First-principles data

According to the Bethe-Salpeter equation (on r2SCAN's bands), cristobalite-like BPO4 has a S_1 exciton binding energy (BSE) of 1.434 eV, an exciton singlet–triplet splitting of 512.4 meV, an oscillator strength f of the lowest-energy bright exciton, maximized over light polarization of 16.1 per nm³, a total oscillator strength density of the lowest-lying bright exciton of 10.73 per nm³, a splitting between the lowest singlet and the first non-dark singlet of 0.000 meV and a first bright exciton energy above S_1 of 584 meV.